rMS-RPBEl gives Cu2ZnSnO4 in P-1 (C2/m configuration) a calculated E_gap of 0.52 eV.
MACE-MPA-0 (machine-learned potential) gives Cu3O2 in R-3m a cell volume per atom of 13.9 A^3/atom.
SCAN predicts that SmNiO3 in Pm-3m (started as P4/mmm) has a DOS within ~0.2 eV of EF of 1.333 states/eV per atom, a spin polarization near the Fermi level of 99.86 %, a largest single-site spin moment (m_max) of 5.061 Bohr magnetons and a relative total energy (Pm-3m phase taken as zero) of 0.00 meV/atom.
rVV10 gives C2F6Hg2O6S2 in P-1 a wavenumber of the lowest-lying optical phonon at the Brillouin zone centre (negative if imaginary) of 37.47 cm-1.
optB88-vdW predicts that TiMnTe4 in C2/m has a DOS within ~0.2 eV of EF of 0.456 states/eV per atom, a spin polarization near the Fermi level of 56.10 % and a largest single-site spin moment (m_max) of 3.308 Bohr magnetons.
PBEsol predicts that SrCuSeF in P4/nmm (on the lattice of SrCuSF) has an average nearest-neighbor distance ⟨dNN⟩ of 2.431 angstrom and a mean Se-site bond distance (CN = 4) of 2.450 angstrom.
r²SCAN gives Zr3NbAl2C2 in P-3m1 (P-3m1-ordered, unlike-pair fraction 17%) a formation energy from the elements of -0.74 eV/atom.
SCAN+rVV10 gives LaReIn5 in P4/mmm a formation energy from the elements of -0.22 eV/atom.
r²SCAN predicts that Cs2InBiI6 in R3 (remark: doubtful) has a directionally averaged hole effective mass (harmonic mean) of 0.094 m₀.
PBEsol predicts that SrAu2Se2 in C2/c has a wavenumber of the lowest-lying optical phonon at the Brillouin zone centre (negative if imaginary) of -29.59 cm-1.
HSE06 gives Nb2GaC MAX phase (+1% [0001] uniaxial strain) a DOS within ~0.2 eV of EF of 0.331 states/eV per atom, an energy relative to the unstrained structure of 0.927 meV/atom and a uniaxial normal stress (compression negative) of 2.334 GPa.
PBEsol predicts that IrPt2Al4 in C2/m has a DOS within ~0.2 eV of EF of 0.325 states/eV per atom.
r2SCAN+D3(BJ)-ATM gives Y3GaO6 in R3 (remark: doubtful) a directionally averaged hole effective mass (harmonic mean) of 2.739 m₀.
PET-OMat-S (machine-learned potential) predicts that Mo2CoPtAl8 in R3 ((10-10) in-plane biaxial strain of -1.5%) has an energy relative to the unstrained structure of 6.227 meV/atom and a mean in-plane stress (negative in compression) of -4.442 GPa.
PET-OMat-S (machine-learned potential) predicts that AgAuCdSiSe4 in I-4 has a formation energy from the elements of -0.30 eV/atom.
r²SCAN predicts that BaCaMnO4 in I4mm (+1.5% [001] uniaxial strain) has a cell volume per atom of 13.4 A^3/atom.
PBEsol gives Al4BAs3Sb2 in Cm a wavenumber of the lowest-lying optical phonon at the Brillouin zone centre (negative if imaginary) of 62.90 cm-1.
PBEsol gives HfTi2PdNi3P4 in Pm a compression modulus of 176 GPa.
r2SCAN+rVV10 predicts that RaSrCaFeSe6 in F-43m has a net magnetization of 0.35 Bohr magnetons per atom.
rev-vdW-DF2 gives H2Mn2O3 in P-3m1 (with the lattice vectors of H2Zn2O3) a DOS within ~0.2 eV of EF of 0.365 states/eV per atom, a spin polarization near the Fermi level of 49.26 %, an elastic stiffness c11 of 124.0 GPa, an elastic stiffness c12 of 64.92 GPa, an elastic stiffness c13 of 26.82 GPa and an elastic stiffness c33 of 121.9 GPa.
HSE06 predicts that ordered Ba0.5Sr0.5MgZnN2 in Amm2 (remark: doubtful) has a calculated E_gap of 0.36 eV.
Experimentally, Sc2Ge2O7 (C2/m) at ambient pressure has a refractive index of 1.847. r²SCAN predicts that thortveitite-type Sc2Ge2O7 (at p = 6 GPa) has an E_onset (α = 10 μm⁻¹) of 5.674 eV, a reflectance R at λ = 589 nm of 9.824 %, a refractive index at 589 nm of 1.913, a k at 589 nm of 0.000, a refractive index at 193 nm of 2.589 and a k at 193 nm of 0.593.
PBE0 gives ordered In0.4Al0.6As0.6Sb0.4 in Imm2 ((001) in-plane biaxial strain of +1.5%) a calculated Eg^dir of 1.656 eV.
MACE-MPA-0 (machine-learned potential) predicts that BeSn2ZnTe4 in C2/m ((001) in-plane biaxial strain of -1%) has an energy relative to the unstrained structure of 1.196 meV/atom and a mean in-plane stress (negative in compression) of -0.688 GPa.